First-principles data

Within a learned potential, on a structure that it relaxed and DFT didn't, Pd2Ag2Al in I4/mmm (partner: Fe(001), face: (0 0 1)) is found to have a work of adhesion to Fe(001) by a learned potential, on a structure that it relaxed and DFT didn't of 3.09 J/m².